Computed values

formula, symmetry, system, theory, remark, "formation energy relative to that of Cu's most stable site (extreme Ni-rich limit, where a native defect costs no energy) [eV]", "formation energy relative to that of Cu's most stable site (extreme Al-rich limit, where a native defect costs no energy) [eV]", formation energy relative to that of Cu's most stable site (chemical potentials midway between their two extremes) [eV]
AlNi, Pm-3m, nickel-site copper (CuNi), GGA-PBEsol, not checked against measurements, 0.75, 0.00, 0.00